Calculated properties

Q: What does DFT (r2SCAN) give for diffusion of the pair of substitutional Mo and a vacancy on Al sites along the Σ3 (112)[1-10] symmetric tilt grain boundary in L12 Al3Sc (remark: not checked against measurements)?
A: The segregation energy relative to the same defect in bulk Al3Sc (negative = favourable) is -1.43 eV.